Computed values

## tetragonal Hf<sub>5</sub>Pd<sub>3</sub> intermetallic (P4/mmm), keeping the Hf<sub>5</sub>Ni<sub>3</sub> lattice
SevenNet-0 (machine-learned potential) results
lowest optical phonon at the zone centre (negative if imaginary): 37.94 cm⁻¹

## monoclinic Sb<sub>3</sub>ScSe<sub>2</sub>S<sub>2</sub>Te<sub>2</sub> (Cm)
r2SCAN+D3(BJ) results
lowest optical phonon at the zone centre (negative if imaginary): 39.71 cm⁻¹

## Ga2S2Te (I41md), +3% uniaxial strain along [100]
DFT (r2SCAN) results
lowest optical phonon at the zone centre (negative if imaginary): 50.76 cm⁻¹
mean electronic relative permittivity: 5.772
long-wavelength refractive index (mean over directions): 2.403

## trigonal CdZn<sub>5</sub>S<sub>4</sub>Se<sub>2</sub> (P3m1), applied [11-20]–[1-100] shear of +2.25%
Stillinger-Weber (force field) results
lowest optical phonon at the zone centre (negative if imaginary): 40.15 cm⁻¹

## tetragonal aluminium antimonide (P4<sub>2</sub>/mnm)
DFT (PBEsol) results
lowest optical phonon at the zone centre (negative if imaginary): 11.61 cm⁻¹

## tetragonal strontium calcium zirconium nitride (SrCaZr<sub>2</sub>N<sub>4</sub>) (P4mm)
PET-OMAD-S (machine-learned potential) results
lowest optical phonon at the zone centre (negative if imaginary): -82.65 cm⁻¹

## rhombohedral RuPt<sub>2</sub>Al<sub>4</sub> intermetallic (R-3m), ε_[0001] = +1%, uniaxial
PET-OMAD-S (machine-learned potential) results
lowest optical phonon at the zone centre (negative if imaginary): 96.15 cm⁻¹

## rhombohedral Ge<sub>2</sub>SeTe (R3m)
rVV10 results
lowest optical phonon at the zone centre (negative if imaginary): 44.50 cm⁻¹

## Bi2SiO5 (Cmc21), -1% uniaxial strain along [100]
DFT (PBEsol) results
lowest optical phonon at the zone centre (negative if imaginary): 61.15 cm⁻¹
mean electronic relative permittivity: 5.032
long-wavelength refractive index (mean over directions): 2.243

## rhombohedral MgZn<sub>4</sub>Se<sub>3</sub>Te<sub>2</sub> (R3m), (0001)-plane biaxial strain: +2%, cell clamped out of plane
PET-OMat-S (machine-learned potential) results
lowest optical phonon at the zone centre (negative if imaginary): 32.57 cm⁻¹

## La2In2TeSe3 (Pm)
DFT (PBEsol) results
lowest optical phonon at the zone centre (negative if imaginary): 34.61 cm⁻¹

## orthorhombic Zn<sub>4</sub>STe<sub>3</sub> (Amm2)
DFT (PBEsol) results
lowest optical phonon at the zone centre (negative if imaginary): 35.35 cm⁻¹

## tetragonal LuSbO<sub>4</sub> (I4<sub>1</sub>/a)
hybrid DFT (HSE06) results
lowest optical phonon at the zone centre (negative if imaginary): 82.37 cm⁻¹

## monoclinic La<sub>6</sub>SbAs<sub>3</sub>Se<sub>2</sub> (C2)
DFT (r2SCAN) results
lowest optical phonon at the zone centre (negative if imaginary): 82.06 cm⁻¹

## rhombohedral titanium platinum nitride (Ti<sub>2</sub>PtN) (R-3m), keeping the Ti<sub>2</sub>RhN lattice
DFT (PBEsol) results
lowest optical phonon at the zone centre (negative if imaginary): 113.0 cm⁻¹
resistivity from phonons at 300 K (in the basal plane): 16.59 μΩ cm
resistivity from phonons at 300 K (along c): 74.44 μΩ cm
electron-phonon coupling constant λ: 0.392
electrons' mean free path at 300 K: 5.936 nm

## AuInSn2 (P4/mmm)
DFT (r2SCAN) results
lowest optical phonon at the zone centre (negative if imaginary): 21.48 cm⁻¹